formula	space group	case	functional	remark	result	measured
Cd2HgMgSe4	Pmm2, no. 25	antimony-on-selenium substitution (Sb_Se) (next to 2 Cd and 2 Hg), site fraction 1/16	hybrid DFT (HSE06)	-	calculated widest gap near the Fermi level 1.012 eV; calculated gap between filled and empty levels 0.000 eV	-
chalcostibite CuSbS2	Pnma	C substituting for S (3-fold site), 1 in 16	hybrid DFT (HSE06)	-	calculated widest gap near the Fermi level 1.162 eV; calculated gap between filled and empty levels 0.000 eV	CuSbS2 (Pnma): optical gap 1.5 eV (surface oxidised to antimony oxide, optical measurements)
Al2In2PSb3	P1, no. 1	tin-on-antimony substitution (Sn_Sb) (site 2 of 3), site fraction 1/12	hybrid DFT (HSE06)	-	calculated widest gap near the Fermi level 0.452 eV; calculated gap between filled and empty levels 0.000 eV	-
CuLaSrTe3	P-1, no. 2	neutral copper on the lanthanum site (Cu_La), 36-atom supercell	RS-DDH	doubtful: the moment doesn't fit the electron count, so bands are partly filled on this k-mesh	calculated widest gap near the Fermi level 0.690 eV; calculated gap between filled and empty levels 0.000 eV; net spin moment of the cell 1 μB; largest spin moment on one atom 0.181 μB	-
FrPo2Y	P63/mmc, no. 194	iodine-on-polonium substitution (I_Po), x_I = 25%	DFT-PBEsol	doubtful	calculated widest gap near the Fermi level 0.503 eV	-
MgPbSe2	C2/m, no. 12	sulfur-on-selenium substitution (S_Se) (next to 3 Mg and 3 Pb), site fraction 1/16	hybrid DFT (HSE06)	-	calculated widest gap near the Fermi level 1.274 eV; calculated gap between filled and empty levels 1.274 eV	-
SeTe3Zn4	Pmm2, no. 25	-	DFT-PBEsol	-	calculated widest gap near the Fermi level 0.994 eV; calculated gap between filled and empty levels 0.994 eV	-
AlIn2N4Sc	P2/m, no. 10	neutral scandium on the indium site (Sc_In) (site 1 of 2), 32-atom supercell	B1WC	-	calculated widest gap near the Fermi level 2.427 eV; calculated gap between filled and empty levels 2.427 eV	-
Cs2IrO6Pd	P-3m1, no. 164	neutral native cesium interstitial (Cs_i), 30-atom supercell	hybrid DFT (HSE06)	not the ground state; doubtful	calculated widest gap near the Fermi level 0.773 eV	-
Ga2S2Te	I41md, no. 109	-	DFT (LDA)	-	calculated widest gap near the Fermi level 1.968 eV; calculated gap between filled and empty levels 1.968 eV	-
GaAl5N6	P3m1	-	DFT (LDA)	-	calculated widest gap near the Fermi level 3.511 eV; calculated gap between filled and empty levels 3.511 eV	-
Ag2BiInS4	Pmn21, no. 31	mercury-on-indium substitution (Hg_In), site fraction 1/4	AM05	-	calculated widest gap near the Fermi level 1.249 eV; calculated gap between filled and empty levels 0.000 eV	-